First-principles data

trigonal Sc2Mg3Cu4 intermetallic [P-3m1] was studied in DFT (r2SCAN), where its C11 equals 144 GPa, its C12 equals 56.4 GPa, its C13 equals 38.5 GPa, its C33 equals 141 GPa, its C44 equals 29.5 GPa and its C14 equals 16.0 GPa.
Within r²SCAN+rVV10, monoclinic Cs2UO2Se2 [C2/m] is found to have a 2p-projected electron count per O site in the occupied bands of 4.3, an occupied O 2p band center relative to the valence band maximum of -3.73 eV, a 4p-projected electron count per Se site in the occupied bands of 4.7 and an occupied Se 4p band center relative to the valence band maximum of -0.82 eV.
Within r²SCAN+rVV10, monoclinic Tl3Hg2PaSe6 (thallium mercury protactinium selenide) [C2/m] is found to have a volume per atom of 29 Å3/atom.
Within r²SCAN+rVV10, trigonal Rb3SrCa2Cl9 (rubidium strontium calcium chloride) [P-3m1] is found to have an average Bader volume per Rb atom of 32.8 Å^3, an average Bader volume per Sr atom of 17.5 Å^3, an average Bader volume per Ca atom of 12.4 Å^3 and an average Bader volume per Cl atom of 37.0 Å^3.